Compound  Space group  System  Method  Result
Ti3Cu2  I4/mmm  on the lattice of Zr3Cu2  PET-OMat-S (machine-learned potential)  lowest q = 0 optical phonon frequency ν_opt (minus sign if imaginary) 99.98 cm⁻¹
VCu3  Pm-3m, cubic  -  PBEsol  lowest q = 0 optical phonon frequency ν_opt (minus sign if imaginary) 167.6 cm⁻¹
TiSiC2  P-4m2  -  PET-OMat-S (machine-learned potential)  lowest q = 0 optical phonon frequency ν_opt (minus sign if imaginary) 241.2 cm⁻¹; directionally averaged lattice thermal conductivity κ_L at 300 K 68.10 W/(m K); κ_L (⊥ c, 300 K) 81.64 W/(m K); κ_L,c(300 K) 41.01 W/(m K); mean phonon thermal conductivity κ_ph at 300 K, excluding phonon-isotope scattering 73.33 W/(m K)
tetragonal AGS  -  -  HSE06  lowest q = 0 optical phonon frequency ν_opt (minus sign if imaginary) 40.52 cm⁻¹
Li3Sn  Fm-3m, cubic  at 3 GPa  HSE06  lowest q = 0 optical phonon frequency ν_opt (minus sign if imaginary) 241.3 cm⁻¹
CaTlSbBr2Cl4  C2, monoclinic  +1.5% uniaxial strain along [001]  PBEsol  lowest q = 0 optical phonon frequency ν_opt (minus sign if imaginary) 25.02 cm⁻¹; ⟨ε_∞⟩ 3.836; zero-frequency electronic refractive index (directional average) 1.959
ordered Mg2NCl0.5I0.5  R-3m, rhombohedral  -  PET-OMat-S (machine-learned potential)  lowest q = 0 optical phonon frequency ν_opt (minus sign if imaginary) 48.71 cm⁻¹
B4N2PAs  P3m1, trigonal  at 12 GPa  GFN1-xTB (tight binding)  lowest q = 0 optical phonon frequency ν_opt (minus sign if imaginary) 129.1 cm⁻¹
Ir2Ru  Immm, orthorhombic  -  PBEsol  lowest q = 0 optical phonon frequency ν_opt (minus sign if imaginary) 132.6 cm⁻¹; λ 0.461; electron mean free path (EMFP) at 300 K 7.442 nm
chalcopyrite zinc tin diphosphide  I-42d, tetragonal  -  HSE06  lowest q = 0 optical phonon frequency ν_opt (minus sign if imaginary) 86.53 cm⁻¹
Rh3In  Pm-3m, cubic  on the lattice of Pt3In  HISS  lowest q = 0 optical phonon frequency ν_opt (minus sign if imaginary) 120.3 cm⁻¹
IrPt2Sn  P4/mmm, tetragonal  -  HSE06  lowest q = 0 optical phonon frequency ν_opt (minus sign if imaginary) 106.8 cm⁻¹
ordered Sc0.25In0.25Al0.5N  P2/m, monoclinic  -  PET-OMAD-S (machine-learned potential)  lowest q = 0 optical phonon frequency ν_opt (minus sign if imaginary) 150.4 cm⁻¹; directionally averaged lattice thermal conductivity κ_L at 300 K 13.20 W/(m K); mean phonon thermal conductivity κ_ph at 300 K, excluding phonon-isotope scattering 13.21 W/(m K)
ordered Sc0.2In0.6Al0.2N  R3m, rhombohedral  +3% uniaxial strain along [1-100]  r2SCAN  lowest q = 0 optical phonon frequency ν_opt (minus sign if imaginary) 54.26 cm⁻¹
ZrNbAs  I4/mmm  +1.6% biaxial strain in the (001) plane, other dimensions held  r2SCAN  lowest q = 0 optical phonon frequency ν_opt (minus sign if imaginary) 105.5 cm⁻¹
Al2ZnGeO6  R3, rhombohedral  on the lattice of Sc2ZnGeO6  r2SCAN  lowest q = 0 optical phonon frequency ν_opt (minus sign if imaginary) 48.06 cm⁻¹